## vertical GeS/PdS2 heterostructure of monolayers
HSE06 with r²SCAN's spin-orbit shift results
computed band gap of PdS2: 2.21 eV
computed band gap of GeS: 2.38 eV

## vertical LaOI/PdSe2 heterostructure of monolayers
HSE06 with r²SCAN's spin-orbit shift results
computed band gap of PdSe2: 2.25 eV
computed band gap of LaOI: 4.50 eV

## vertical MgBr2/PtSSe heterostructure of monolayers
HSE06 with r²SCAN's spin-orbit shift results
computed band gap of PtSSe: 2.11 eV
computed band gap of MgBr2: 5.90 eV

## WTeS on SnSe2
HSE06 with r²SCAN's spin-orbit shift results
computed band gap of SnSe2: 1.45 eV
computed band gap of WTeS: 1.65 eV

## vertical Ca(OH)2/SnS2 heterostructure of monolayers
HSE06 with r²SCAN's spin-orbit shift results
computed band gap of SnS2: 2.46 eV
computed band gap of Ca(OH)2: 5.13 eV

## vertical Mo0.5W0.5Se2/WSTe heterostructure of monolayers
HSE06 with r²SCAN's spin-orbit shift results
computed band gap of WSTe: 1.65 eV
computed band gap of Mo0.5W0.5Se2: 1.76 eV

## vertical LaOCl/PtO2 heterostructure of monolayers
HSE06 with r²SCAN's spin-orbit shift results
computed band gap of PtO2: 3.43 eV
computed band gap of LaOCl: 5.90 eV

## vertical GaGeTe/MgAl2Se4 heterostructure of monolayers
HSE06 with r²SCAN's spin-orbit shift results
computed band gap of MgAl2Se4: 2.10 eV
computed band gap of GaGeTe: 1.58 eV

## In2Se3-tet on SnS
HSE06 with r²SCAN's spin-orbit shift results
computed band gap of SnS: 2.13 eV
computed band gap of In2Se3-tet: 1.50 eV

## vertical WTeS/WSSe heterostructure of monolayers
HSE06 with r²SCAN's spin-orbit shift results
computed band gap of WSSe: 1.90 eV
computed band gap of WTeS: 1.65 eV

## vertical SrFI/HgI2 heterostructure of monolayers
HSE06 with r²SCAN's spin-orbit shift results
computed band gap of HgI2: 2.56 eV
computed band gap of SrFI: 5.42 eV

## vertical ZrSSe/WSSe heterostructure of monolayers
HSE06 with r²SCAN's spin-orbit shift results
computed band gap of WSSe: 1.90 eV
computed band gap of ZrSSe: 1.38 eV

## WSi2N4 on SnSb2Te4
HSE06 with r²SCAN's spin-orbit shift results
computed band gap of SnSb2Te4: 0.585 eV
computed band gap of WSi2N4: 2.73 eV

## vertical MoSe2/HfS3 heterostructure of monolayers
HSE06 with r²SCAN's spin-orbit shift results
computed band gap of HfS3: 1.94 eV
computed band gap of MoSe2: 1.79 eV

## vertical PtTe2/Mo0.75W0.25S2 heterostructure of monolayers
HSE06 with r²SCAN's spin-orbit shift results
computed band gap of Mo0.75W0.25S2: 2.06 eV
computed band gap of PtTe2: 0.646 eV

## ZrSSe on PtTeSe
HSE06 with r²SCAN's spin-orbit shift results
computed band gap of PtTeSe: 1.13 eV
computed band gap of ZrSSe: 1.38 eV

## vertical Mo0.25W0.75Te2/SnS2 heterostructure of monolayers
HSE06 with r²SCAN's spin-orbit shift results
remark: unreliable, as it has next to no gap
computed band gap of SnS2: 2.46 eV
computed band gap of Mo0.25W0.75Te2: 1.22 eV

## vertical PtTe2/WTe2 heterostructure of monolayers
HSE06 with r²SCAN's spin-orbit shift results
computed band gap of WTe2: 1.14 eV
computed band gap of PtTe2: 0.646 eV

## vertical phosphorene/In2Se3-oct heterostructure of monolayers
HSE06 with r²SCAN's spin-orbit shift results
remark: unreliable, as it has next to no gap
computed band gap of In2Se3-oct: 1.50 eV
computed band gap of phosphorene: 1.55 eV

## vertical MgAl2Se4/InSe heterostructure of monolayers
HSE06 with r²SCAN's spin-orbit shift results
computed band gap of InSe: 2.39 eV
computed band gap of MgAl2Se4: 2.10 eV

## vertical InOCl/PdS2 heterostructure of monolayers
HSE06 with r²SCAN's spin-orbit shift results
computed band gap of PdS2: 2.21 eV
computed band gap of InOCl: 4.25 eV

## HfNI on CdI2
HSE06 with r²SCAN's spin-orbit shift results
computed band gap of CdI2: 3.12 eV
computed band gap of HfNI: 1.37 eV

## vertical BiTeI/HfSeS heterostructure of monolayers
HSE06 with r²SCAN's spin-orbit shift results
computed band gap of HfSeS: 1.41 eV
computed band gap of BiTeI: 1.17 eV

## vertical In2Se3-oct/WS2 heterostructure of monolayers
HSE06 with r²SCAN's spin-orbit shift results
computed band gap of WS2: 2.04 eV
computed band gap of In2Se3-oct: 1.50 eV